According to optB88-vdW//rev-vdW-DF2, SiH$_{3}$OC(CH$_{3}$)(CHC(CH$_{3}$)(O)) on the Si-terminated NiSi$_{2}$(111) surface (remark: the same calculation in rev-vdW-DF2 missed its lab check on binding energies; a lower, chelated state may have been missed) has a harmonic free energy of adsorption at 10 Pa (200 °C) of -0.45 eV, a harmonic free energy of adsorption at 10 Pa (300 °C) of -0.15 eV and a harmonic free energy of adsorption at 10 Pa (400 °C) of 0.15 eV.